Calculated properties

At the RPA+ on HSE06's orbitals level, interstitial Sn (Sn_i) diffusion in zinc-blende GaP (q = +2) shows a three-dimensional diffusion barrier of 1.26 eV. At the r2SCAN+rVV10 level, monoclinic CaIBr [P21/m, no. 11] shows a heat of formation of -2.1 eV atom⁻¹. At the HSE06 level, Mg_Zn–Al_Zn in wurtzite ZnO [P63mc, no. 186] (remark: shallow levels aren't counted) shows an only stable charge state of 1 e. At the r2SCAN with HSE06 band edges level, the Ni_Ga defect in tetragonal AgGaSiS4 [I-4, no. 82] (in the growth that favours it most) (remark: further charges may be stable) shows a ΔEf(q = -3) with the Fermi energy at the VBM of 9.40 eV. At the HSE06 level, the orthorhombic FePO4 (0 1 0) surface [Cmcm, no. 63] (half a layer of Fe termination above 2 O, from the bulk band edges) shows a conduction band minimum below the vacuum level of 6.5 eV. According to r2SCAN+rVV10 with HSE06 band edges, the Li_i defect in orthorhombic vanadium oxide (V2O5) [Cmcm, no. 63] has a zero-phonon energy for hole capture at a centre of charge 0 of 2.79 eV, a Franck-Condon shift dFC for capture of a hole by a center of charge 0 of 0.28 eV, a vertical emission energy for radiative hole capture by the 0 state of 2.51 eV and a PL band width W(300 K) for hole capture by the 0 state of 0.28 eV. At the r2SCAN+rVV10 level, an excess electron self-trapped as a small polaron in tetragonal CuGa3As2Te2 [P-4m2, no. 115] (remark: no self-trapped carrier was found) shows an energy gain of the trapped state over the delocalized state of 0.00 eV. According to r2SCAN with HSE06 band edges, the Co_Sn defect in tetragonal silver beryllium tin sulfide (Ag2BeSnS4) [I-4, no. 82] (in the growth that favours it most) has an E_form (EF at midgap) of 1.17 eV. According to r2SCAN+rVV10, the (1 1 0) face of cubic barium strontium gold arsenide (BaSrAuAs) [F-43m, no. 216] (BaSrAuAs termination above BaSrAuAs) has an E_surf of 0.7 J/m^2. At the r²SCAN level, interstitial Ca (Ca_i) diffusion in ordered crystalline InGaZnO4 [P2/m, no. 10] (q = +2) shows a barrier to migration in the [0 1 0] direction of 1.50 eV, a (1 0 -1) in-plane migration barrier (upper bound) of 1.79 eV and an upper bound for the barrier height of long-range 3-D migration of 2.01 eV. At the r2SCAN with HSE06 band edges level, the I_Te defect in skutterudite Co2Ge3Te3 (site 18f at 0.02 0.18 0.33, in the growth that favours it most) (remark: further charges may be stable) shows an E_form (EF at midgap) of 1.62 eV. At the r²SCAN level, the triclinic SrGe2O5 (1 0 0) surface [P-1, no. 2] (O termination above Sr, from the bulk band edges) shows a conduction band minimum below the vacuum level of 4.5 eV.